Simulation summary

[r2SCAN+rVV10] Ac3 Au1 Se7 Si1 (space group P6_3, #173): smallest principal effective mass of holes = 1.24 m_0, effective hole mass mh* along the direction of largest mass = 5.53 m_0, energy separation between the VBM and the opposite-spin valence band edge = 0.00 eV, splitting between the top two valence bands at the VBM = 0.24 eV
[DFT (r2SCAN)] Au3 In1 Pd6 (20-25) surface (space group R-3m, #166): γ_surf = 1.2 J/m²
[DFT (r2SCAN)] N1 Ni3 Pt1 (111) surface (space group Pm-3m, #221): γ_surf = 1.9 J/m²
[DFT (r2SCAN)] Co1 Fe3 Sc2 (space group P-43m, #215): average volume per atom = 14 A^3/atom
[r2SCAN+U] Cr5 Mg6 O24 V1 (space group P2_1/m, #11): shear modulus = 45 GPa, elastic modulus (E) = 110 GPa
[r2SCAN+rVV10] In3 Mg4 S16 Sc5 (10-11) surface (space group R-3m, #166): γ_surf = 0.9 J/m²
[r2SCAN+rVV10] Ca3 Mg1 Te4 (space group I4/mmm, #139): average volume per atom = 31 A^3/atom
[band alignment (HSE06, as a correction to r2SCAN+rVV10)] tetragonal perovskite potassium niobate (100) surface, against: water (remark: about 0.9 eV less on a face of like energy; a learned potential puts a cut that couldn't be used 0.21 J/m² lower): lower of the HER and OER driving forces at pH 7 for the most stable facet (HSE06) = 0.37 eV
[DFT (r2SCAN)] In2Zr6P3Se6 (space group P63/m), (0001) surface, slab: large: E_ads(H) from r2SCAN = 0.83 eV
[DFT (r2SCAN)] In4 Ru1 Sr1 (space group Pmma, #51): average volume per atom = 24 A^3/atom
[DFT (r2SCAN)] IrSn2Ge (space group P21/c): ΔEf = -0.1 eV/atom
[r2SCAN+rVV10] CuMgF6 (space group P-1), (101) surface: E_vac − E_VBM (semilocal DFT) = 10.07 eV, electron affinity at the semilocal level = 9.63 eV